DFT results

| formula | case | method | remark | enthalpy change from the free reactants at 298 K [kJ/mol] |
|---|---|---|---|---|
| product complex of the gas-phase protolysis Ta((CH3)3CN)(N(CH3)2)3 + CH3OH → Ta((CH3)3CN)(N(CH3)2)2(CH3O) + HN(CH3)2 | spin multiplicity 1 | ωB97M-V//ωB97X-D3(BJ) | not checked against measurements | -115.6 |
| the product complex of the gas-phase protolysis Ru(C2H5)Cp(CO)2 + CH3SH → Ru(C2H5)(CH3S)(CO)2 + CpH | singlet | PBE0-D3(BJ)//ωB97X-D3(BJ) | not checked against measurements | 57.3 |
| the reactant complex of the gas-phase abstraction Sc(N(CH3)2)3 + O → Sc(CH3NCH2)(N(CH3)2)2 + OH | triplet | ωB97M-V//ωB97X-D3(BJ) | not checked against measurements | -228.2 |
| reactant complex of the gas-phase abstraction W((CH3)3CN)2(N(CH3)2)2 + CH3 → W(CH3C(CH2)(CH3)N)((CH3)3CN)(N(CH3)2)2 + CH4 | doublet spin state | ωB97M-V//ωB97X-D3(BJ) | not checked against measurements | -9.6 |
| reactant complex of the gas-phase abstraction Pt(CH3)2(cod) + NH2 → Pt(CH2)(CH3)(cod) + NH3 | doublet; cod: 1,5-cyclooctadiene | ωB97M-V//ωB97X-D3(BJ) | not checked against measurements | -34.0 |
| the product complex of the gas-phase protolysis TiH2Cl2 + H2 → TiH3Cl + HCl | singlet | PW6B95-D3(BJ)//ωB97X-D3(BJ) | not checked against measurements | 173.5 |
| the product complex of the gas-phase ligand exchange Hf(CH3)2F2 + Al(CH3)3 → Hf(CH3)3F + Al(CH3)2F | singlet | r2SCAN-D4//ωB97X-D3(BJ) | not checked against measurements | -78.6 |
| product complex for the gas-phase ligand-exchange reaction RuHCl3 + AlH3 → RuH2Cl2 + AlH2Cl | spin multiplicity 1 | PW6B95-D3(BJ)//ωB97X-D3(BJ) | not checked against measurements; a ground state's spin is unsure | -294.1 |
| MoI4···CH3OH precursor complex on the gas-phase oxidative-addition pathway to MoH(CH3O)I4 | 2S+1 = 3 | ωB97M-V//ωB97X-D3(BJ) | not checked against measurements | -63.8 |
| MoOCl4···SiHCl reactant complex on the gas-phase insertion pathway to MoO(SiHCl2)Cl3 | spin multiplicity 1 | ωB97M-V//ωB97X-D3(BJ) | not checked against measurements | -78.3 |
| reactant complex (RC) for the ligand-exchange reaction IrH2F4 + AlH3 → IrH3F3 + AlH2F in the gas phase | doublet spin state | PBE0-D3(BJ)//ωB97X-D3(BJ) | not checked against measurements; a species has a lower, rearranged form; strong spin-orbit coupling is left out | -191.4 |
| the reactant complex of the gas-phase protolysis Cu(acac)2 + (CH3)3CNH2 → Cu((CH3)3CNH)(acac) + Hacac | doublet; Hacac: acetylacetone (enol), acac: acetylacetonate | PBE0-D3(BJ)//ωB97X-D3(BJ) | not checked against measurements | -50.7 |
| product complex for the gas-phase ligand-exchange reaction Ga(C2H5)3 + Ga(CH3)3 → Ga(C2H5)2(CH3) + Ga(C2H5)(CH3)2 | spin multiplicity 1 | PW6B95-D3(BJ)//ωB97X-D3(BJ) | not checked against measurements | -36.4 |
| reactant complex of the gas-phase abstraction Ni(Me-amd)2 + CH3 → Ni(CH3NC(CH3)NCH2)(Me-amd) + CH4 | doublet; Me-amd: N,N'-dimethylacetamidinate | PBE0-D3(BJ)//ωB97X-D3(BJ) | not checked against measurements | -37.3 |
| the product complex of the gas-phase protolysis ScCp2Cl + HCl → ScCpCl2 + CpH | singlet | r2SCAN-D4//ωB97X-D3(BJ) | not checked against measurements | -73.5 |
| product complex of the gas-phase ligand exchange SiH(N(CH3)2)3 + Zn(C2H5)2 → Si(CH2CH3)(N(CH3)2)3 + ZnH(C2H5) | spin multiplicity 1 | PBE0-D3(BJ)//ωB97X-D3(BJ) | not checked against measurements | -73.1 |